We ran r2SCAN on an O vacancy near the interface of amorphous SiO2 on β-Ga2O3(-201) (1.5 Å into the amorphous SiO2 from interface 1, total charge +1, reaction: among the atoms of Si-H-Si, a step that breaks Ga-O, O-Si and Si-H and forms Ga-O, Ga-O and O-H) (remark: one path at one site in one model; a more direct path may be much lower; may include a change elsewhere in the stack; not checked against measurements) and found that its ΔE‡ (forward) is 2.95 eV and its reverse barrier is 1.49 eV.
When monoclinic (P21/c) ZrO2 with C on 3.12% of the anion sites and compensating vacancies on 3.12% of the O sites (stress-free, Zr32C2O60 cell) is calculated with HSE06 on r2SCAN+rVV10 geometries (remark: not checked against measurements), the highest occupied state relative to that of the ferroelectric Pca2_1 phase (anion alignment) is -0.14 eV and the conduction-band-minimum shift from the polar Pca21 phase's value, anion-aligned is 0.01 eV.